Calculated properties

GLLB-SC predicts that Ba$_{2}$H$_{3}$Br in P$\bar{3}$m1, #164 (remark: doubtful) has a hole mass (harmonic mean over directions) of 0.584 m_e. r2SCAN gives SrZnAsH in R-3m (on the lattice of CaZnAsH) a hole mass (harmonic mean over directions) of 0.240 m_e. PBEsol predicts that SrPtF$_{6}$ in Fm$\bar{3}$m, #225 (+4.5% biaxial strain parallel to (001), zero out-of-plane strain) (remark: doubtful) has a hole mass (harmonic mean over directions) of 7.132 m_e. PBEsol predicts that Ag3AsSe3 in R3c (+1.5% biaxial strain in the (0001) plane, other dimensions held) has a hole mass (harmonic mean over directions) of 0.394 m_e, an energy relative to the unstrained cell of 2.498 meV/atom and a mean in-plane stress, positive in tension of 1.234 GPa. LAK predicts that ordered CdSi$_{0.25}$Ge$_{0.75}$N$_{2}$ in P$\bar{4}$, #81 has a hole mass (harmonic mean over directions) of 1.217 m_e. LDA gives SnGe4S3Te2 in R3m (+2.4% biaxial strain in the (0001) plane, other dimensions held) (remark: doubtful: it relaxed to a cell whose proportions differ from the given one's by over 8%) a hole mass (harmonic mean over directions) of 0.133 m_e, an energy relative to the unstrained cell of 11.17 meV/atom and a mean in-plane stress, positive in tension of 3.102 GPa. rVV10 predicts that C$_{10}$CdMn$_{2}$O$_{10}$ in P$\bar{1}$, #2 has a hole mass (harmonic mean over directions) of 3.669 m_e, a shear modulus (Hill average) of 6.23 GPa, a Young's modulus (Hill average) of 16.05 GPa and a Poisson's ratio (Hill average) of 0.287. PBEsol gives TlSbF$_{6}$ in R$\bar{3}$, #148 (using the TlUF$_{6}$ cell parameters) a hole mass (harmonic mean over directions) of 2.818 m_e.